Computed values

- G-lanthanum disilicate: r²SCAN static εr 13.3
- LiAgV2O4F4 [P2/c]: r²SCAN static εr 12.0
- LaScMoO6 [P312]: r²SCAN static εr 43.8
- Y3BO6 [Cmc21]: r²SCAN static εr 14.4
- C9H11MnN9O2 [C2/c]: r²SCAN+rVV10 and HSE06 static εr 4.2
- InAsSe3 [Cmc21]: r²SCAN and r²SCAN+rVV10 static εr 34.2
- SbO(AsO4) [C2/c]: r²SCAN static εr 8.0
- rock-salt lead(II) telluride [Fm-3m]: r²SCAN and r²SCAN+rVV10 static εr 278.0; vs experiment: static permittivity = 400
- Mg2GaCr3S8 [R-3m]: r²SCAN and HSE06 static εr 10.5
- Ba2Cu2HfS5 [C2/m]: r²SCAN static εr 25.7
- SrMg2Bi2 [P-3m1]: r²SCAN and r²SCAN+rVV10 static εr 15.5
- LiMnF4·H2O [Pnma]: r²SCAN+U and HSE06 static εr 6.4
- lutetium molybdate [C2/c]: r²SCAN static εr 12.4
- MgV3O7 [Pnma]: r²SCAN+U and HSE06 static εr 9.8
- paracostibite cobalt antimony sulfide: r²SCAN static εr 26.4
- MnSc2TeO8 [Cmmm]: r²SCAN+U and HSE06 static εr 16.9